Calculated properties

Experiment gives BN (P63mc) a = 2.55, c = 4.213 Å (w-BN, 298 K, X-ray structural analysis) and a density of 3.48 g/cm³ (wurtzite, 300 K). w-boron nitride in P63mc was studied in DFT (PBEsol), where its lattice constant a equals 2.542 Å, its c equals 4.204 Å, its density ρ equals 3.502 g cm⁻³, its mean nearest-neighbour distance equals 1.560 Å, its minimum first-shell coordination distance d_min of N equals 1.560 Å and its distance from N to its farthest first-shell neighbor equals 1.574 Å.
cubic Mg3CTe in Pm-3m (+1.6% (001) biaxial strain) was studied in DFT (PBEsol), where its lowest zone-center optical phonon frequency (negative if imaginary) equals 108.4 cm-1.